{"formula": "Ti2TaNbCo12", "sg": "P4/mmm", "xc": "hybrid DFT (HSE06)", "density of states within about 0.4 eV of the Fermi energy [states/eV per atom]": 0.276}
{"formula": "Pd3In7 intermetallic", "sg": "No. 229", "case": "+2.4% [001] uniaxial strain", "xc": "WC", "computed energy gap [eV]": 0.00}
{"formula": "ScCu5Au4 intermetallic", "sg": "No. 12", "xc": "AM05", "density of states within about 0.2 eV of the Fermi energy [states/eV per atom]": 0.349}
{"formula": "Pt2Al intermetallic", "sg": "No. 62", "case": "-2.4% biaxial strain parallel to (010)", "xc": "DFT (r2SCAN)", "a [Å]": 5.284, "b-axis length [Å]": 4.185, "c-axis lattice parameter [Å]": 7.751, "density [g cm⁻³]": 16.17, "nearest-neighbor distance averaged over all atoms [Å]": 2.532, "distance from aluminum to the closest atom in its first coordination shell [Å]": 2.528}
{"formula": "Sc3Ni2Cu intermetallic", "sg": "No. 164", "xc": "HISS", "computed energy gap [eV]": 0.00}
{"formula": "LiNbRhTl intermetallic", "sg": "No. 216", "xc": "MACE-MPA-0 (machine-learned potential)", "polycrystalline shear modulus in the Voigt-Reuss-Hill approximation [GPa]": 65.32, "Young's modulus (Voigt–Reuss–Hill average) [GPa]": 172.2, "C11 [GPa]": 215.7, "C12 [GPa]": 128.2, "C44 [GPa]": 85.50, "ν_VRH": 0.318}
{"formula": "Au2AgCu2Zn2 intermetallic", "sg": "No. 12", "xc": "rev-vdW-DF2", "density of states within about 0.2 eV of the Fermi energy [states/eV per atom]": 0.280}
{"formula": "Hg4Se2Te3Zn", "sg": "No. 119", "xc": "Stillinger-Weber (force field)", "V/N [Å³/atom]": 30.3}
{"formula": "Pb2SSe2Sn", "sg": "No. 164", "xc": "CAM-B3LYP", "computed smallest direct gap [eV]": 2.604}
{"formula": "AgCdGaTe3", "sg": "Cc", "xc": "DFT (r2SCAN)", "remark": "doubtful", "directionally averaged hole effective mass (harmonic mean) [m₀]": 0.144}
{"formula": "AgNa2PS4", "sg": "No. 82", "xc": "hybrid DFT (HSE06)", "computed smallest direct gap [eV]": 2.983}
{"formula": "CaTiS3 (calcium titanium sulfide)", "sg": "No. 221", "xc": "DFT (LDA)", "V/N [Å³/atom]": 20.0}
{"formula": "InTaO4 (indium orthotantalate)", "sg": "No. 1", "xc": "revPBE0", "computed energy gap [eV]": 5.37}
{"formula": "C5Si3W2", "sg": "No. 44", "case": "uniaxial strain ∥ [010]: +3%, transverse dimensions constant", "xc": "MACE-MPA-0 (machine-learned potential)", "energy relative to the unstrained structure [meV per atom]": 8.894, "uniaxial stress (tension positive) [GPa]": 7.998}
{"formula": "V4O9", "sg": "Pnma", "case": "+1.5% uniaxial strain along [010], other dimensions held", "xc": "DFT (LDA)", "magnetic moment [Bohr magnetons per atom]": 0.13}
{"formula": "CGe3Si6", "sg": "No. 44", "case": "same cell size and shape as Sn3Si6C", "xc": "DFT (r2SCAN)", "nearest-neighbor distance averaged over all atoms [Å]": 2.387, "avg. NN distance at the Ge site (4 neighbors) [Å]": 2.446}
{"formula": "Li2ZrBr6 (lithium zirconium bromide)", "sg": "No. 162", "xc": "rev-vdW-DF2", "enthalpy of formation [eV/atom]": -1.75}
{"formula": "Mg2SiO4 (dimagnesium silicate)", "sg": "No. 164", "case": "-2.4% biaxial strain parallel to (0001)", "xc": "PBEsol+D3(BJ)", "conduction-band effective mass [m₀]": 0.41}
{"formula": "stannite-type CdCu2SnTe4", "case": "under biaxial strain of +2.4% in the (110) plane, other dimensions fixed", "xc": "DFT (r2SCAN)", "nearest-neighbor distance averaged over all atoms [Å]": 2.685, "distance from tellurium to the closest atom in its first coordination shell [Å]": 2.621, "first-shell Te bond distance (max.) [Å]": 2.895}
{"formula": "Co6Ni2AgAl6", "sg": "Fmmm", "xc": "PET-OMat-S (machine-learned potential)", "polycrystalline shear modulus in the Voigt-Reuss-Hill approximation [GPa]": 52.19, "Young's modulus (Voigt–Reuss–Hill average) [GPa]": 140.4, "ν_VRH": 0.345, "longitudinal acoustic velocity (polycrystalline average) [km s⁻¹]": 5.769, "v_t (polycrystal) [km s⁻¹]": 2.803, "Debye temperature from elastic constants [K]": 405.7}
{"formula": "Pd12In3Sn", "sg": "P4/mmm", "xc": "DFT (LDA)", "remark": "doubtful: it includes the strain energy of another functional's geometry", "enthalpy of formation [eV/atom]": -0.45}
{"formula": "HfCrRuAl intermetallic", "sg": "No. 216", "case": "+1.6% biaxial strain parallel to (111)", "xc": "DFT (PBEsol)", "remark": "doubtful: the k-mesh, or the interpolation on it, may be too coarse", "magnetic moment [Bohr magnetons per atom]": 0.75}
{"formula": "Na3RuF7", "sg": "Cm", "xc": "DFT (PBEsol)", "bulk modulus K [GPa]": 29}
{"formula": "2H-tin(IV) sulfide", "xc": "r²SCAN0", "computed energy gap [eV]": 3.32, "experimental value": "band gap = 2.2 eV (n-type)"}
{"formula": "RbMgSb", "sg": "P4/nmm", "xc": "PBEsol+D3(BJ)", "bulk modulus K [GPa]": 27}
{"formula": "Rh4Zn3Bi intermetallic", "sg": "No. 139", "xc": "DFT (PBEsol)", "remark": "without LO-TO splitting", "maximum zone-center phonon frequency (no LO-TO splitting) [cm⁻¹]": 218}
{"formula": "RhCuF6", "sg": "C2/m", "case": "C2/m order with 33% unlike pairs", "xc": "SevenNet-l3i5 (machine-learned potential)", "remark": "doubtful: it includes the strain energy of another functional's geometry", "enthalpy of formation [eV/atom]": -1.45}
{"formula": "antifluorite potassium hexachlororhenate(IV)", "xc": "hybrid DFT (HSE06)", "remark": "not the ground state", "magnetic moment [Bohr magnetons per atom]": 0.33}
{"formula": "MgMn2NbO6 (magnesium manganese niobium oxide)", "sg": "No. 1", "xc": "vdW-DF-cx", "remark": "doubtful", "directionally averaged hole effective mass (harmonic mean) [m₀]": 4.787}
{"formula": "AuAlSnSe4 (gold aluminum tin selenide)", "sg": "No. 82", "xc": "hybrid DFT (HSE06)", "computed energy gap [eV]": 1.63}
{"formula": "HfScCu2Si2 (hafnium scandium copper silicide)", "sg": "No. 11", "xc": "PET-OMAD-S (machine-learned potential)", "V/N [Å³/atom]": 15.0}
{"formula": "F6H8N2Ti", "sg": "No. 164", "case": "P = 2 GPa", "xc": "rev-vdW-DF2", "strong-absorption edge at α = 10 × 10⁴ cm⁻¹ [eV]": 4.963, "reflectance at 589 nm [%]": 6.544, "589 nm refractive index": 1.688, "589 nm extinction coefficient": 0.000, "193 nm refractive index": 1.317, "193 nm extinction coefficient": 0.399}